Crystal, Space group, Case, Theory, Remark, Result
CoNiAs, Pnma, "neutral Ni-on-As antisite defect, 24-atom simulation cell", v2-sregTM, -, DOS within ~0.4 eV of EF 0.710 states/eV per atom; electron spin polarization in an energy window around EF -27.25 %; total spin magnetic moment of the cell 4.512 μ_B; largest local spin magnetic moment μ_spin 0.921 μ_B
V3Cr4, R-3, "Sn substituting for V, 1 in 12", N12, -, DOS within ~0.4 eV of EF 0.977 states/eV per atom
Ni4In6BiSb, Amm2, -, r2SCAN+rVV10, -, DOS within ~0.4 eV of EF 0.457 states/eV per atom; ΔH_mix relative to Ni2In3Bi (Fmm2) and Ni2In3Sb (Fmm2) -1.843 meV per atom
AlP, P42/mnm, "(001) face, 7.8 Å thick film", DFT-HSE06, -, average nearest-neighbor distance 2.311 Å; film thickness t from the outermost nuclear positions 6.154 Å; min. internuclear distance 2.302 Å
ZrSe2, R-3m, -, HSE06+D3, -, cell volume per atom 26.7 Å^3/atom
Ag2GeSTe2, Cmc21, -, DFT-HSE06, -, calculated min. direct gap 0.952 eV
Zn2SnGeAsSb3, P1, -, DFT-r2SCAN, -, cell volume per atom 28.4 Å^3/atom
TaVO5, Pmc21, "neutral Ta vacancy, 28-atom supercell, referenced to the pure elements", DFT-r2SCAN, doubtful: it includes the strain energy of another functional's geometry, formation enthalpy 17.31 eV
KCdBiCl6, P312, "neutral native Cl interstitial, 27-atom simulation cell", DD-r2SCANH, -, calculated highest occupied to lowest unoccupied eigenvalue gap 4.337 eV; total spin magnetic moment of the cell 1 μ_B; largest local spin magnetic moment μ_spin 0.459 μ_B
A15 V3Ge, Pm-3n, -, LDA (VWN), -, DOS within ~0.4 eV of EF 1.316 states/eV per atom
Hg3Zn2Te5, C2, "(100) face, 15.0 Å thick film", vdW-DF3-opt2, -, EA 4.62 eV
Rh4Al, I4/m, -, PET-MAD-S 1.6 (machine-learned potential), -, E_f -0.41 eV per atom